Simulation summary

| crystal | space group | case | theory | remark | result |
|---|---|---|---|---|---|
| isolated neutral Cd–Cd diatomic system | - | lowest electronic state found, spin-unrestricted | scalar-relativistic r2SCAN | - | excess of α over β electrons at an interatomic distance of 1.5 Å 2; excess of α over β electrons at an interatomic distance of 1.6 Å 0.00; excess of α over β electrons at an interatomic distance of 1.8 Å 0.00; excess of α over β electrons at an interatomic distance of 2 Å 0.00; excess of α over β electrons at an interatomic distance of 2.2 Å 0.00; excess of α over β electrons at an interatomic distance of 2.4 Å 0.00 |
| AbA BcB CaC AbA homostructure of 4 MoS2 monolayers | - | sites lettered from the bottom, anions in capitals | HSE06 on r2SCAN+rVV10 geometries | not checked against measurements | fraction of the CBM state localized on layer 1 from the bottom 100 %; fraction of the CBM state localized on layer 2 from the bottom 0.00 %; fraction of the CBM state localized on layer 3 from the bottom 0.00 %; fraction of the CBM state localized on layer 4 from the bottom 0.00 % |
| H-covered Si(001)-2×1, strained by −1.5% in its plane | - | reaction GeH4(g) + H* → GeH3* + H2(g) (exchange with a surface group; the molecule's Ge atom gives one of its own H atoms to the leaving group, and takes the surface's) at a surface Si atom, 2.29 nm² cell | transition-state theory on r2SCAN+rVV10 | not checked against measurements; a lower path may exist | base-10 logarithm of the per-site rate (s⁻¹, per free site) of barrier crossing from the gas at 1 Torr and 400 °C -9.5; base-10 logarithm of the per-site rate (s⁻¹, per free site) of barrier crossing from the gas at 1 Torr and 600 °C -6.1; base-10 logarithm of the per-site rate (s⁻¹, per free site) of barrier crossing from the gas at 1 Torr and 800 °C -3.9; base-10 logarithm of the per-site rate (s⁻¹, per free site) of barrier crossing from the gas at 1 Torr and 1000 °C -2.4 |
| Al2O3 with an amorphous structure | - | reaction Al-O + H2 → Al-H + H-O of one molecule with one Al-O bond, at one 1.83 Å bond picked as typical, with the attacked Al bonded to 5 O, and the leaving O to 3 Al at angles of 98° and 107° to the bond | transition-state theory on r2SCAN+rVV10 | not checked against measurements; a learned potential made the glass; the search is unsure in glasses with a metal; no tunnelling or back reaction | log₁₀ k_eff (effective rate per bond in s⁻¹, equilibrium with 1 bar gas, 400 °C) -14.0; log₁₀ k_eff (effective rate per bond in s⁻¹, equilibrium with 1 bar gas, 900 °C) -5.3 |
| aqueous [Zn(C3H5O3)(H2O)5]⁺ | - | octahedral, singlet, ligand bound by 1 carboxyl O, protonated at alcohol O; ligand, in any protonation state: L-lactate | B3LYP-D4/C-PCM with no outer waters | - | harmonic wavenumber of the highest-frequency mode 3827 1/cm |
| HfSi2 (hafnium disilicide) | Cmcm | Hf_Si–Si_i defect pair, lowest such form found | PBEsol + dilute-defect thermodynamics with r2SCAN vibrations | not checked against measurements | base-10 logarithm of the equilibrium number of defects per lattice site at 400 °C in the stoichiometric compound -41.9; log10 ceq (per lattice site) at 400 °C, Hf-rich by 0.2 at.% -33.0; log10 ceq (per lattice site) at 400 °C, Si-rich by 0.2 at.% -46.3 |
| gaseous GeClI | - | name: chloroiodogermylene | CCSD(T)//ωB97X-D3(BJ) | - | vertical ionization energy 9.54 eV |
| the gas-phase reaction Ru(CH3)Cp(CO)2 → Ru(CH3)(CO)2 + Cp | - | - | a collision-limit estimate on ωB97M(2)//PBE0-D3(BJ) with Lindemann falloff | not checked against measurements; far from the other functionals | log k upper limit (base 10, k in s⁻¹) at 300 °C and 100 Pa N2 -21.1 |
| O on N's site in a stack of amorphous HfO2 and amorphous SiO2 between TiN(001) electrodes with 1.7 more O per nm² | - | 4.2 Å inside the electrode from interface 1 (with the amorphous HfO2), at a site bonded to 6 Ti, 8.6×10¹³ per cm² | hybrid DFT (HSE06) | one site in one model; not checked against measurements | defect formation energy at the electrode Fermi level, referenced to O2 and N2 molecules -1.47 eV |
| CH3C(CH2)(CH3)N adsorbate on Mo3Si(110), Si-terminated | - | - | RPBE//rev-vdW-DF2 | the same calculation in rev-vdW-DF2 missed its lab check | formation energy taking CH4(g), NH3(g) and H2(g) as reference states 3.99 eV |
| neutral hydrolysis of the Si–O bond in Si(OH)3-OPO(OH)2 (a cluster model of phosphosilicate glass) in aqueous solution | - | 3 further explicit waters, in pure water, associative path | DLPNO-CCSD(T)/CBS//B3LYP-D4 plus ωB97M-V/SMD solvation | this method missed its lab check; in ωB97M-V/SMD it lies below a neighboring minimum, so is no barrier from that side | Gibbs energy of activation Δ‡G for TS1 measured from the isolated reactants (formation of the Si-O bond, 25 °C) 15.3 kJ/mol |
| substitutional manganese impurity on a host site 4.6 Å below the stepped (211) face of iridium | - | - | rev-vdW-DF2 | - | vertical offset of Mn above the highest atoms of the clean substrate -4.60 Å; Δr(Mn) relative to the lattice site 0.01 Å; Mn–Ir NN distance 2.68 Å; Mn Bader charge 0.77 e; change in the slab's magnetic moment 1.4 μB; largest host-lattice atomic displacement u_max 0.05 Å |
| a-InGaZnO4 (cooling rate 3 K/ps) | - | O atom (of a hydroxyl; neighbours In at 2.12 Å (which has 6 O), In at 2.14 Å (6 O); H at 0.980 Å; 0.98 Å from the defect) at interstitial H (charge +1; as a hydroxyl; nearest metals Ga at 2.5 Å, Ga at 2.5 Å, In at 2.7 Å, In at 2.7 Å and In at 3.0 Å) | LAK with a full core hole on r2SCAN geometries | such values missed their lab check; a learned potential made the glass | chemical shift of the O K absorption edge onset vs. the same atom with the defect absent 2.48 eV; E_centroid(with defect) − E_centroid(without defect) for the same atom's O K-edge absorption 1.34 eV |
| amorphous In-Ga-Zn oxide (In:Ga:Zn = 3:1:2) | - | In atom (bonded to 6 O at 2.08 to 2.36 Å), defect-free, quenched sample 7 | DFT (r2SCAN) | such values missed their lab check, which had only other elements; a learned potential made the glass; the sign means little, as η is near 1 | ¹¹⁵In nuclear quadrupole coupling constant (C_Q) -282 MHz; electric field gradient asymmetry parameter 0.95 |
| [Fe(H3SiO4)(H2O)5]2+ = [Fe(H3SiO4)(OH)(H2O)4]+ + H+ (aqueous) | - | ligand, in any protonation state: silicate | ωB97M-V/C-PCM//B3LYP-D4 with no outer waters and a literature proton hydration energy | the same calculation in ωB97M-V/SMD missed its lab check | negative base-10 logarithm of the acid dissociation constant at 25 °C -5.8 |
| gas-phase dissociative ionization e⁻ + IrMeCl → IrCl⁺ + CH3 + 2 e⁻ | - | - | ωB97M-V//ωB97X-D3(BJ) | not checked against measurements; a ground state's spin is unsure | thermochemical threshold Eth(0 K) 11.62 eV |
| ordered In0.75Al0.25As | P-43m | interstitial W, an ordered alloy | DD-RSH-CAM | a lower state may be missing; this method missed its lab check | maximum stable charge state 3 e; lower limit of the stable charge states 0.00 e |
| bare cubic TaN(100), distorted | - | B atom (in B2H6; bonded to 4 H, and to Ta of the surface) of reacted B2H6 (rearranged), coverage 0.65 per nm² | r2SCAN ΔSCF on r2SCAN+rVV10 geometries | not checked against measurements; the thin slab distorts; the surface is metastable, as it has a lower form; the slab is probably too thin, so it may be 0.4 eV off; other products may be lower | B 1s core-level shift (CLS) referenced to B with 4 H and one B as neighbors in the free B2H6 molecule, with the surface's pre-adsorption work function added -3.90 eV; initial-state B 1s CLS vs B bonded to 4 H and B in B2H6(g), with the adsorbate-free surface work function Φ added -0.98 eV; final-state contribution to the B 1s core-level shift relative to B bonded to 4 H and B in gas-phase B2H6 after adding the work function of the adsorbate-free surface -2.92 eV |
| cleavage of hydrogen from surface-bound SiHF3, with SiF3 and H both staying adsorbed, on C54-TiSi2(111) terminated by silicon | - | - | r2SCAN+rVV10//rev-vdW-DF2 | the same calculation in rev-vdW-DF2 missed its lab check; DFT didn't follow the whole path | apparent activation energy relative to the gas-phase reactant 0.00 eV |
| amorphous Ga2O3 | - | one H2 molecule, at one cell's bottleneck, in a ring of 5 Ga and 5 O atoms, centred 1.68 Å from the nearest atom of the undisturbed glass, closest contact H to O 1.93 Å | transition-state theory on r2SCAN+rVV10 | not checked against measurements; a learned potential made the glass; bonds of the glass change; for the intact gas, which may also react with the glass; uncertain by an order of magnitude or more; a real film may be far more permeable | log10 of that cell's dilute-gas permeability in mol/(m s Pa) at 25 °C -51.3; log10 of that cell's dilute-gas permeability in mol/(m s Pa) at 200 °C -37.3; log10 of that cell's dilute-gas permeability in mol/(m s Pa) at 400 °C -30.3 |
| freestanding (100)-oriented ZrO2 thin film 8 cation layers thick, cut from the ferroelectric orthorhombic Pca2_1 phase | - | polar axis c, with 2 H2O taken up on each face per 26 Å² cell | r2SCAN+rVV10 | not checked against measurements | total energy referenced to the bulk monoclinic (P21/c) crystal and isolated H2O molecules at T = 0 K 16.9 meV per cation; parent-crystal ΔE vs. bulk monoclinic (P21/c) 34.8 meV per cation |
| fcc Rh(100) with one adsorbed Ru atom per cell | - | 116 Å² surface cell | PBEsol + Boltzmann transport | the same calculation in r2SCAN missed its lab check; a lower electronic state was found but not used | fraction of drift momentum lost in surface scattering, 1 - p (0 if specular) 0.632; surface-scattering contribution to the resistivity–thickness product per surface, thick-film limit 4.23 μΩ cm nm; non-specular (diffuse) scattering cross section per defect 29.1 Å²; Δ(ρt)/nd with nd in nm⁻² (clean surface as reference) 1.95 μΩ cm nm |
| one Ni atom on free-standing pristine monolayer MoS2 in the 1H phase, under 4% biaxial tension | - | - | HSE06+rVV10 on r2SCAN+rVV10 geometries | the same calculation in r2SCAN+rVV10 missed its lab check | binding energy at the most stable site, relative to the free atom (positive = bound) 2.45 eV; energy at the top of the pass-through barrier, relative to the atom far from the sheet -0.61 eV |
| AlCl3/Pt(111), clean surface | - | coverage 0.94 per nm², intact | vdW-DF2 | - | d_min(Al_ads-Pt_surf) 2.46 Å |